HSE06 run on cristobalite-like GeSe2 (I-42d), Cr on Ge's site (remark: a charge may not be stable; this method missed its lab check) finished: highest stable charge = 1 e
r2SCAN+rVV10 with HSE06 band edges run on α-As₂Se₃, Ruᵢ (remark: a lower state may be missing) finished: highest stable charge = 2 e, lowest stable charge = -2 e
DD-RSH-CAM run on 3R-MoS₂ (R3m, #160), Mg_Mo finished: highest stable charge = 0.00 e
HSE06 run on orthorhombic CN₄Si₂ (Aea2, #41), Fᵢ (remark: a lower state may be missing; the guest may have taken a host atom's site; this method missed its lab check) finished: highest stable charge = 0.00 e
DD-RSH-CAM run on zinc-blende CdS, Siᵢ (remark: a lower state may be missing; the guest may have taken a host atom's site; a further charge may be stable; this method missed its lab check) finished: highest stable charge = 4 e
DD-RSH-CAM run on Ge4Se3S (P-1), B on Ge's site, an ordered alloy, on the 2i site with 3 Se neighbours at a mean 2.55 Å (remark: this method missed its lab check) finished: highest stable charge = 1 e, lowest stable charge = -1 e
HSE06 run on AlSb, B_Sb (remark: a further charge may be stable) finished: highest stable charge = 0.00 e, lowest stable charge = -2 e
DD-RSH-CAM run on 4H-SiC (P63mc), Ti on C's site, on the 2b site with 4 Si neighbours at a mean 1.88 Å (remark: this method missed its lab check) finished: highest stable charge = 3 e, lowest stable charge = -1 e
DD-RSH-CAM run on cubic ordered InAs₀.₂₅P₀.₇₅ (P4̄3m, #215), F_P, alloy with an ordered atomic arrangement finished: highest stable charge = 2 e, lowest stable charge = 0.00 e
r2SCAN+rVV10 with HSE06 band edges run on GaSb, Si_Sb (remark: this method missed its lab check) finished: highest stable charge = 0.00 e, lowest stable charge = -1 e
HSE06 run on rutile O₂Ti (P4₂/mnm, #136), F_O (remark: a further charge may be stable; this method missed its lab check) finished: highest stable charge = 1 e, lowest stable charge = 0.00 e
DD-RSH-CAM run on beta-Ga₂O₃, Kᵢ (remark: a lower state may be missing; this method missed its lab check) finished: highest stable charge = 1 e, lowest stable charge = 0.00 e
r2SCAN with HSE06 band edges run on triclinic ordered Hf₀.₅Zr₀.₅O₂ (P1̄, #2), Ge_Hf, alloy with an ordered atomic arrangement finished: highest stable charge = 2 e, lowest stable charge = -2 e
HSE06 run on zinc-blende Ge₀.₅Si₀.₅, As_Ge (remark: a further charge may be stable; this method missed its lab check) finished: highest stable charge = 1 e, lowest stable charge = 0.00 e
r2SCAN with HSE06 band edges run on monoclinic ordered Ga₀.₁₂₅Al₀.₈₇₅N (Cm, #8), Fe_Ga, alloy with an ordered atomic arrangement (remark: a charge may not be stable; this method missed its lab check) finished: highest stable charge = 2 e
DD-RSH-CAM run on tetragonal O₃PbTi (P4mm, #99), Ta_Ti (remark: a further charge may be stable; this method missed its lab check) finished: highest stable charge = 1 e, lowest stable charge = 0.00 e
r2SCAN with HSE06 band edges run on monoclinic ordered Sc₀.₁₂₅Al₀.₈₇₅N (Cm, #8), Be_Sc, alloy with an ordered atomic arrangement (remark: a further charge may be stable; this method missed its lab check) finished: highest stable charge = 0.00 e, lowest stable charge = -1 e
r2SCAN with HSE06 band edges run on corundum (Al₂O₃), Fᵢ (remark: a lower state may be missing; the carriers may be the host's own; a charge may not be stable) finished: highest stable charge = 3 e
r2SCAN with HSE06 band edges run on cubic C (Fd3̄m, #227), Hf_C finished: highest stable charge = 1 e, lowest stable charge = -1 e
r2SCAN with HSE06 band edges run on YAG (Y3Al5O12) (Ia-3d), Sb on Y's site (remark: a further charge may be stable) finished: highest stable charge = 2 e, lowest stable charge = 0.00 e
r2SCAN with HSE06 band edges run on MgO, In_Mg (remark: a further charge may be stable; this method missed its lab check) finished: highest stable charge = 1 e, lowest stable charge = 0.00 e
HSE06 run on 1T-HfS₂, Clᵢ (remark: a lower state may be missing; the guest may have taken a host atom's site; this method missed its lab check) finished: highest stable charge = 1 e
r2SCAN with HSE06 band edges run on zinc-blende AsB, Naᵢ (remark: a lower state may be missing) finished: highest stable charge = 1 e, lowest stable charge = 0.00 e
HSE06 run on Al₂MgO₄ spinel (Fd3̄m, #227), Fe_Al (remark: a further charge may be stable; this method missed its lab check) finished: highest stable charge = 2 e, lowest stable charge = -1 e